We ran r²SCAN on Pd5Ag4Zn in P4/mmm and found that its field gradient Vzz (Zn) is -1.00 ×10²¹ V/m², its field gradient's asymmetry (Zn) is 0.00, its quadrupole coupling size (Zn) is 2.94 MHz and its highest NQR line (Zn) is 0.883 MHz. When HfAgIn2 in P4/mmm is calculated with r²SCAN, the field gradient Vzz (In) is -2.55 ×10²¹ V/m², the field gradient's asymmetry (In) is 0.00, the quadrupole coupling size (In) is 47.6 MHz and the highest NQR line (In) is 7.93 MHz. When orthorhombic BrGaSe in Pmn2_1 is calculated with r²SCAN+rVV10, the field gradient Vzz (Ga) is -2.81 ×10²¹ V/m², the field gradient's asymmetry (Ga) is 0.59, the quadrupole coupling size (Ga) is 11.6 MHz, the highest NQR line (Ga) is 6.14 MHz, the field gradient Vzz (Se) is -16.3 ×10²¹ V/m² and the field gradient's asymmetry (Se) is 0.09. We ran r²SCAN+rVV10 on rhombohedral thallium(I) oxide in R-3m and found that its field gradient Vzz (O) is -1.35 ×10²¹ V/m², its field gradient's asymmetry (O) is 0.00, its quadrupole coupling size (O) is 0.836 MHz and its highest NQR line (O) is 0.251 MHz. When Cs2LiScI6 in P-3m1 is calculated with r²SCAN+rVV10, the field gradient Vzz (I) is 16.4 ×10²¹ V/m², the field gradient's asymmetry (I) is 0.44, the quadrupole coupling size (I) is 273 MHz and the highest NQR line (I) is 78.9 MHz. We ran r²SCAN on orthorhombic Al3Ba2Pd4 in Cmce and found that its field gradient Vzz (Ba) is -10.3 ×10²¹ V/m², its field gradient's asymmetry (Ba) is 0.51, its quadrupole coupling size (Ba) is 58.7 MHz and its highest NQR line (Ba) is 30.6 MHz. We ran r²SCAN+rVV10 on monoclinic CrNbSe5 in P2_1/m and found that its field gradient Vzz (Cr) is 1.82 ×10²¹ V/m², its field gradient's asymmetry (Cr) is 0.02, its quadrupole coupling size (Cr) is 6.59 MHz, its highest NQR line (Cr) is 3.29 MHz, its field gradient Vzz (Nb) is 2.50 ×10²¹ V/m² and its field gradient's asymmetry (Nb) is 0.10. When orthorhombic AlLa2 in Pnma is calculated with r²SCAN, the field gradient Vzz (Al) is -0.77 ×10²¹ V/m², the field gradient's asymmetry (Al) is 0.73, the quadrupole coupling size (Al) is 2.72 MHz and the highest NQR line (Al) is 0.754 MHz. We ran r²SCAN on tetragonal InNbRu2 in P4/mmm and found that its field gradient Vzz (Ru) is -4.43 ×10²¹ V/m², its field gradient's asymmetry (Ru) is 0.00, its quadrupole coupling size (Ru) is 49.3 MHz, its highest NQR line (Ru) is 14.8 MHz, its field gradient Vzz (Nb) is 3.92 ×10²¹ V/m² and its field gradient's asymmetry (Nb) is 0.00. When monoclinic Bi5O12Sb2 in C2/m is calculated with r²SCAN, the field gradient Vzz (Sb) is 9.86 ×10²¹ V/m², the field gradient's asymmetry (Sb) is 0.77, the quadrupole coupling size (Sb) is 129 MHz and the highest NQR line (Sb) is 35.6 MHz. We ran r²SCAN on rhombohedral Au3Cu3Ga2 in R32 and found that its field gradient Vzz (Cu) is -5.42 ×10²¹ V/m², its field gradient's asymmetry (Cu) is 0.04, its quadrupole coupling size (Cu) is 28.8 MHz, its highest NQR line (Cu) is 14.4 MHz, its field gradient Vzz (Ga) is -1.44 ×10²¹ V/m² and its field gradient's asymmetry (Ga) is 0.00. When Ag5S2F in Cm is calculated with r²SCAN, the field gradient Vzz (S) is 8.95 ×10²¹ V/m², the field gradient's asymmetry (S) is 0.30, the quadrupole coupling size (S) is 15.0 MHz, the highest NQR line (S) is 7.62 MHz, the field gradient Vzz (F) is 5.94 ×10²¹ V/m² and the field gradient's asymmetry (F) is 0.82. We ran r²SCAN+rVV10 on monoclinic Ba2Se4Si in P2_1/m and found that its field gradient Vzz (Si) is -0.60 ×10²¹ V/m² and its field gradient's asymmetry (Si) is 0.90. When monoclinic AgCsO6P2 in P2_1/c is calculated with r²SCAN, the field gradient Vzz (Cs) is -4.59 ×10²¹ V/m², the field gradient's asymmetry (Cs) is 0.89, the quadrupole coupling size (Cs) is 0.381 MHz, the highest NQR line (Cs) is 0.075 MHz, the field gradient Vzz (Ag) is -7.44 ×10²¹ V/m² and the field gradient's asymmetry (Ag) is 0.52. When monoclinic La3MgY in C2/m is calculated with r²SCAN, the field gradient Vzz (Y) is 2.01 ×10²¹ V/m², the field gradient's asymmetry (Y) is 0.52, the field gradient Vzz (Mg) is 0.32 ×10²¹ V/m², the field gradient's asymmetry (Mg) is 0.98, the quadrupole coupling size (Mg) is 1.53 MHz and the highest NQR line (Mg) is 0.406 MHz. When monoclinic B4F3FeKO6 in P2_1/c is calculated with r²SCAN+U, the field gradient Vzz (K) is 1.29 ×10²¹ V/m², the field gradient's asymmetry (K) is 0.82, the quadrupole coupling size (K) is 1.88 MHz, the highest NQR line (K) is 1.04 MHz, the field gradient Vzz (Fe) is 19.4 ×10²¹ V/m² and the field gradient's asymmetry (Fe) is 0.19.